First-principles data

| compound | method | Hirshfeld charge on the Nb in the product [e] | Hirshfeld charge on the Si in the product [e] |
|---|---|---|---|
| insertion reaction Nb(CH3)3Cl2 + SiCl2 → Nb(SiCl2CH3)(CH3)2Cl2 in the gas phase | ωB97X-D3(BJ) | 0.66 | 0.19 |